Calculated properties

Ti3NbRu4 (Pmmm) by DFT-r2SCAN => mean Ti Bader volume 9.2 Å³, mean Nb Bader volume 12.9 Å³, mean Ru Bader volume 19.4 Å³
C20H22N2NiO10S2 (#2) by r²SCAN+rVV10 shifted to the HSE06 gap => photon energy at which the direct absorption coefficient reaches 1 μm⁻¹ 3.86 eV, calculated absorption onset relative to the band gap 0.40 eV, photon energy at which the direct absorption coefficient reaches 10 μm⁻¹ 3.91 eV, optical absorption coefficient for vertical transitions at a wavelength of 589 nm 0.00 per μm, ideal solar conversion efficiency of a 0.5 micron thick PV cell without phonon-assisted absorption 0.2 %
Au5Ba2Sb3 (#72) by r²SCAN+rVV10 => bare plasma frequency ωpl 2.64 eV, √⟨v_F²⟩ 4.57 ×10⁵ m/s, product of resistivity and mean free path 35.1 ×10⁻¹⁶ Ω m², lowest Drude plasma frequency 2.11 eV, ħω_p (max) 2.93 eV, best-axis ρλ 27.9 ×10⁻¹⁶ Ω m²
CsMnPO4 (Pna21) by r²SCAN+U => cesium electric field gradient (Vzz) 6.55 ×10²¹ V/m², asymmetry parameter of the electric field gradient at Cs 0.66, modulus of the cesium nuclear quadrupole coupling e²Qq/h 0.543 MHz, highest pure quadrupole resonance frequency of cesium 0.111 MHz, manganese electric field gradient (Vzz) 1.26 ×10²¹ V/m², asymmetry parameter of the electric field gradient at Mn 0.14
InTi2F8 (Immm) by r²SCAN+U => modulus of the titanium nuclear quadrupole coupling e²Qq/h 2.49 MHz, highest pure quadrupole resonance frequency of titanium 0.532 MHz
SnNa2GeO5 (#129) by DFT-r2SCAN => cell volume per atom 13.1 Å³/atom
Ba7SiN6 (#60) by DFT-r2SCAN => shortest Si–N distance 1.80 angstrom, shortest Ba–N distance 2.59 angstrom
Sr7Au3 (P63mc) by DFT-r2SCAN => shortest Sr–Au distance 3.16 angstrom
Au2SeS (Cm) by r²SCAN+rVV10 => C46 4.3 GPa
Ba2IrO3 (Immm) by DFT-r2SCAN => reflectance (λ = 450 nm) 17 %, reflectance (λ = 550 nm) 32 %, reflectance (λ = 633 nm) 43 %, reflectance (λ = 650 nm) 43 %
NbMgSc2C (#123) by DFT-r2SCAN => shortest Nb–C distance 2.20 angstrom, shortest Sc–C distance 2.27 angstrom, shortest Sc–Mg distance 3.16 angstrom
KCuS (Pnma) by r²SCAN+rVV10 => C11 20.8 GPa, C12 16.9 GPa, C13 19.1 GPa, C22 39.6 GPa, C23 18.1 GPa, C33 21.1 GPa